DFT results

1. AlSb [P42/mnm]: HSE06 hybrid DFT calculated minimum direct energy gap 1.53 eV, calculated band gap including spin-orbit coupling 1.13 eV, calculated lowest direct energy gap with spin–orbit effects 1.30 eV; vs experiment: AlSb (F-43m): smallest direct gap = 2.15 eV, band gap = 1.63 eV (300 K)
2. BiCu6O8 [Fm-3m]: HSE06 hybrid DFT calculated minimum direct energy gap 1.10 eV